Computed values

crystal & system & method & remark & result \\
\hline
amorphous HfO2 with 6.7 OH per 100 Å² of surface & reaction C2F3O2* + H2O → CF3COOH + OH* at a full inhibitor layer of CF3COOH (bound by CF3COOH + OH* → C2O2F3* + H2O; 4.2 per nm²), surface cell area 1.19 nm² & rev-vdW-DF2//r2SCAN+rVV10 & r2SCAN+rVV10 missed its lab check on layers' densities and losses; a higher saddle may lie on the way; one patch of a glass that a learned potential made & ΔE‡ (from the adsorbed state) 1.55 eV; energy of the transition state with respect to the separated reactants 0.46 eV \\
pristine TiN(100) & reaction [C4H9S]* + RuCpEt(CO)2 → [C4H9S]Ru(C5H5)Et(CO)* + CO (RuCpEt(CO)2 = dicarbonyl(cyclopentadienyl)(ethyl)ruthenium) at a full inhibitor layer of butanethiol (bound by BuSH → C4H9S* + ½ H2; 5.6 per nm²), less one molecule per cell,, A = 1.78 nm², P = 10 Pa & transition-state theory on r2SCAN+rVV10 & not checked against measurements; a higher saddle may lie on the way; from a constrained structure, not a true saddle; its electronic state is in doubt; other bonds change too; the reference layer relaxed to a lower form; with estimated vibrations & log10 of the site-normalised net rate (s⁻¹) at 150 °C, parallel reactions not considered -35.9; log10 of the site-normalised net rate (s⁻¹) at 250 °C, parallel reactions not considered -29.4; log10 of the site-normalised net rate (s⁻¹) at 350 °C, parallel reactions not considered -25.0 \\
amorphous SiO2 with 4.1 OH per 100 Å² of surface & reaction O-H* + RuCpEt(CO)2 → O-Ru(C5H5)(CO)2* + C2H6 (RuCpEt(CO)2 = dicarbonyl(cyclopentadienyl)(ethyl)ruthenium) at a full inhibitor layer of bis(dimethylamino)dimethylsilane (bound by SiMe2(NMe2)2 + H* → SiC4H12N* + C2H7N; 2.1 per nm²), A = 1.45 nm², P = 10 Pa & transition-state theory on r2SCAN+rVV10 & not checked against measurements; a structure isn't fully relaxed; from a constrained structure, not a true saddle; one patch of a glass that a learned potential made; the slab has a lower form; with estimated vibrations & base-10 logarithm of the Arrhenius A factor for reaction from the adsorbed precursor state in s⁻¹ at 250 °C 12.8; decadic logarithm of the rate coefficient in s⁻¹ for reaction out of the adsorbed state at 250 °C -20.4 \\
Ru(0001), with a quarter layer of O in hcp hollows (2×2) & tricarbonyl(trimethylenemethane)ruthenium adsorbed on a full inhibitor layer of aniline (bound by aniline → C6H6N* + ½ H2; 4.0 per nm²), less one molecule per cell,, 1.76 nm² cell & rev-vdW-DF2//r2SCAN+rVV10 & not checked against measurements & energy change on adsorption of the intact molecule (negative if bound) -0.82 eV \\
bare tungsten(110) & reaction [C4H9S]* + SiH3(NSi2H6) → NSi2H6* + [C4H9S]SiH3 at a full inhibitor layer of butanethiol (bound by BuSH → C4H9S* + ½ H2; 6.1 per nm²), less one molecule per cell,, surface cell area 1.48 nm² & r2SCAN+rVV10 & not checked against measurements; other bonds change too; the reference layer relaxed to a lower form & ΔE_rxn (separated reactants → adsorbed products) -1.12 eV; ΔE, separated reactants → separated products -1.56 eV \\
bare Cu(111) & reaction [C4H9S]* + Ru(EtCp)(dmpd) → dmpd* + [C4H9S]Ru(EtCp) (Ru(EtCp)(dmpd) = (2,4-dimethylpentadienyl)(ethylcyclopentadienyl)ruthenium) at a full inhibitor layer of butanethiol (bound by BuSH → C4H9S* + ½ H2; 6.1 per nm²), 1.48 nm² cell & optB88-vdW//r2SCAN+rVV10 & not checked against measurements; a surface atom is drawn up, over an unknown barrier; an inhibitor lifts off the surface, over an unknown barrier; from a constrained structure, not a true saddle; its electronic state is in doubt & energy of the transition state with respect to the separated reactants 3.66 eV; ΔE‡ (from the adsorbed state) 4.26 eV \\